Task: estimate the rVV10 result for 6H-SiC [#186].
Answer: relative energy vs. the P3m1 polymorph -784.9 meV atom⁻¹